PBEsol+DMFT predicts that Mn<sub>2</sub>Fe<sub>3</sub>Co<sub>2</sub> (space group Cm) has a largest screened d-shell local moment in the paramagnetic phase of 2.063 Bohr magnetons and a maximum equal-time d-shell moment of 2.744 Bohr magnetons.
M11 gives Sr<sub>2</sub>TaNO<sub>3</sub> (space group Immm) (at 2 GPa) a computed lowest direct band-gap energy E<sub>dir</sub> of 7.056 eV.
HSE06+D3 gives C<sub>6</sub>H<sub>6</sub>N<sub>2</sub>O<sub>4</sub>S (space group Cc) (+2.25% shear strain between [001] and [010]) (remark: doubtful) a reciprocal of the direction-averaged inverse hole effective mass of 2.805 m0.
r²SCAN+rVV10 gives MgNiGe2 (space group Cmcm) a cell volume per atom of 16.3 Å³ per atom.
DFT-PBEsol gives TaCoNi<sub>2</sub> (space group Amm2) (+1.5% biaxial strain in the (001) plane) a cell volume per atom of 11.9 Å³ per atom.
r²SCAN+D3(BJ) predicts that PF3 (space group Ama2) has a cell volume per atom of 16.3 Å³ per atom.
MACE-MPA-0 (machine-learned potential) gives V<sub>2</sub>NiAl<sub>2</sub>B<sub>2</sub> (space group Cmmm) (-1% biaxial strain in the (001) plane) a cell volume per atom of 10.7 Å³ per atom.
DFT-r2SCAN predicts that Ga<sub>4</sub>SiC<sub>4</sub> (space group P6<sub>3</sub>mc) has a m<sub>e</sub>* of 0.29 m0.
DFT-PBEsol gives Rb2PdHg2Cl8 (space group C2/m) (remark: doubtful) a m<sub>e</sub>* of 1.58 m0.
TASK gives C<sub>4</sub>H<sub>9</sub>NO<sub>2</sub>Se (space group P-1) (at 6 GPa) a computed bandgap of 4.37 eV.
DFT-PBEsol gives Hg2AlBi5 (space group Cm) (on the lattice of Hg2InBi5) a density of states within about 0.2 eV of the Fermi energy of 0.477 states/eV per atom.
PET-MAD-S 1.6 (machine-learned potential) gives RbNaPo (space group P4/nmm) a cell volume per atom of 39.4 Å³ per atom.